| crystal | space group | system | functional | remark | result |
|---|---|---|---|---|---|
| Zr2TaMn3 | P4/mmm | +1.6% uniaxial strain along [001], other dimensions held | optPBE-vdW | - | density of states N(E) averaged over approximately EF ± 0.2 eV 0.984 states/eV per atom; maximum local spin moment 0.716 μB |
| MnP-type IrSi | Pnma, no. 62 | biaxially strained by +1.5% in the (001) plane, cell otherwise fixed | r2SCAN | - | density of states N(E) averaged over approximately EF ± 0.2 eV 0.449 states/eV per atom; elastic strain energy 10.01 meV atom⁻¹; mean in-plane stress (negative in compression) 7.275 GPa |
| Ru3Pt2NiAl2 | P4/mmm, no. 123 | sheared by +3.6% between the [001] and [110] axes | LDA | - | density of states N(E) averaged over approximately EF ± 0.2 eV 0.956 states/eV per atom |
| Au2CuIn | Pmmn, no. 59 | - | HSE06 | - | density of states N(E) averaged over approximately EF ± 0.2 eV 0.272 states/eV per atom |
| 1T-NbSe2 | - | [1-100] axis strained by +2.4%, remaining dimensions unchanged | LDA | - | density of states N(E) averaged over approximately EF ± 0.2 eV 0.657 states/eV per atom; average Fermi velocity 4.116 10⁵ m/s |
| Nb4FeIr3 | I4/mmm, no. 139 | - | optB88-vdW | - | density of states N(E) averaged over approximately EF ± 0.2 eV 0.993 states/eV per atom |
| TaPt2Pd | Pmmn | - | r2SCAN+rVV10 | - | density of states N(E) averaged over approximately EF ± 0.2 eV 0.405 states/eV per atom |
| InGaBi2 | C2/m, no. 12 | (001)-plane biaxial strain: +1.6% | LDA | - | density of states N(E) averaged over approximately EF ± 0.2 eV 0.411 states/eV per atom |
| MgTl2P2 | P63/mmc, no. 194 | - | PBEsol | - | density of states N(E) averaged over approximately EF ± 0.2 eV 0.218 states/eV per atom; GH 21.79 GPa; Young's modulus E in the Hill approximation 57.27 GPa; elastic constant C11 87.22 GPa; elastic constant C12 32.52 GPa; elastic constant C13 30.18 GPa |
| MnPd3Ni4 | Immm, no. 71 | - | r2SCAN | - | density of states N(E) averaged over approximately EF ± 0.2 eV 0.835 states/eV per atom; near-EF spin polarization -74.99 %; maximum local spin moment 4.031 μB |
| Mo2NiPt | Pmm2, no. 25 | at 4 GPa | PBEsol | - | density of states N(E) averaged over approximately EF ± 0.2 eV 0.788 states/eV per atom; average Fermi velocity 3.387 10⁵ m/s |
| Ni2CuAl4 | R-3m | - | PBEsol | - | density of states N(E) averaged over approximately EF ± 0.2 eV 0.469 states/eV per atom |
| TaRuCoGa | F-43m, no. 216 | - | r2SCAN | - | density of states N(E) averaged over approximately EF ± 0.2 eV 0.328 states/eV per atom; average Fermi velocity 3.906 10⁵ m/s; near-EF spin polarization 97.54 %; maximum local spin moment 1.146 μB; μ_orb of the most magnetic element 0.045 μB |
| CaTcF6 | R-3, no. 148 | (0001)-plane biaxial strain: -3% | HLE17 | doubtful: the average over energy may be far from the value at the Fermi level itself, and can even change the other way | density of states N(E) averaged over approximately EF ± 0.2 eV 2.002 states/eV per atom |
| MgRuAl | Amm2, no. 38 | in the MgRuGa lattice | PBEsol | - | density of states N(E) averaged over approximately EF ± 0.2 eV 0.374 states/eV per atom |
| Co3Ga | Immm, no. 71 | - | TASK | - | density of states N(E) averaged over approximately EF ± 0.2 eV 0.571 states/eV per atom; average Fermi velocity 4.354 10⁵ m/s; near-EF spin polarization -54.44 %; maximum local spin moment 1.887 μB |
| Lu4Co2NiZn | R-3m, no. 166 | - | mBEEF | - | density of states N(E) averaged over approximately EF ± 0.2 eV 0.701 states/eV per atom |
| MoP2 | Cmc21 | - | PBEsol | - | density of states N(E) averaged over approximately EF ± 0.2 eV 0.166 states/eV per atom |
| HfCuPb | P63/mmc, no. 194 | in the HfCuSn lattice | r2SCAN | - | density of states N(E) averaged over approximately EF ± 0.2 eV 0.311 states/eV per atom |
| ZnV2Se4 | C2/m, no. 12 | - | PBEsol | - | density of states N(E) averaged over approximately EF ± 0.2 eV 0.505 states/eV per atom |
| NpPt | Cmcm, no. 63 | biaxially strained by +3% in the (001) plane, cell otherwise fixed | optB88-vdW | - | density of states N(E) averaged over approximately EF ± 0.2 eV 3.521 states/eV per atom; average Fermi velocity 1.115 10⁵ m/s; near-EF spin polarization 82.64 %; maximum local spin moment 3.730 μB |
| Sc3CoPt2 | P4/mmm | -0.75% biaxial strain in the (001) plane | PBEsol | - | density of states N(E) averaged over approximately EF ± 0.2 eV 0.569 states/eV per atom; E_MAE (easy axis > 0) 0.006 meV atom⁻¹; magnetocrystalline anisotropy energy density (positive for an easy axis) 0.062 MJ/m³; μ_orb of the most magnetic element 0.038 μB; elastic strain energy 1.146 meV atom⁻¹; mean in-plane stress (negative in compression) -1.275 GPa |
| In2B2N3As | P3m1, no. 156 | - | SCAN | doubtful | density of states N(E) averaged over approximately EF ± 0.2 eV 0.405 states/eV per atom |
| SrSc2FeO6 | R-3, no. 148 | - | LDA | - | density of states N(E) averaged over approximately EF ± 0.2 eV 0.591 states/eV per atom; near-EF spin polarization -100 %; maximum local spin moment 1.724 μB |